Calculated properties

According to GGA-PBEsol, NaSr2O6I in Fm-3m, no. 225 has an electron effective mass of 0.47 electron masses.

At the GGA-PBE level, La7Pd3 in P63mc, no. 186 shows a density of states within about 0.4 eV of the Fermi level of 1.256 states/eV per atom.

At the EAM (force field) level, Ni in Fm-3m (+1.6% uniaxial strain along [001]) shows an energy relative to the unstrained cell of 1.193 meV/atom and a uniaxial stress, positive in tension of 2.284 GPa.

At the RPBE level, Cd4Zn2S3Se3 in P-3m1, no. 164 (remark: doubtful) shows a density of states within about 0.4 eV of the Fermi level of 0.111 states/eV per atom.

According to PET-OMat-S+D3(BJ) (machine-learned potential), α-Zr2N2S (biaxial ε∥ = -2.4%, (11-20) plane) has a lowest optical phonon at the zone centre (negative if imaginary) of 161.1 cm⁻¹.

According to r²SCAN, ZrSi4GeN8 in I-4 (+1.6% biaxial strain in the (001) plane, other dimensions held) has an energy relative to the unstrained cell of 8.825 meV/atom and a mean in-plane stress, positive in tension of 8.238 GPa.

According to CHGNet 0.3.0 (machine-learned potential), AuCuSn2 in P3m1, no. 156 (biaxial ε∥ = -1.2%, (0001) plane) has an energy relative to the unstrained cell of 1.123 meV/atom and a mean in-plane stress, positive in tension of -0.629 GPa.

At the HSE06@PBE level, an isolated sheet of InSbSeTe2 shows a computed smallest direct gap of 1.278 eV.